| compound | system | functional | remark | mean CN_eff(Hf) | average nearest-neighbor bond length of Hf [Å] | mean Hf Bader charge [e] | bond-vector change averaged over bonds far from the dopants [Å] |
|---|---|---|---|---|---|---|---|
| free-standing slab model of the anatase (I41/amd) TiO2 (101) surface containing 6 cation layers | 2×1 lateral cell (39 Å²), no adsorbates, 1 substitutional Hf at Ti sites, dopants in the subsurface cation layer | r2SCAN+rVV10 | not checked against measurements | 5.9 | 2.043 | 2.63 | 0.01 |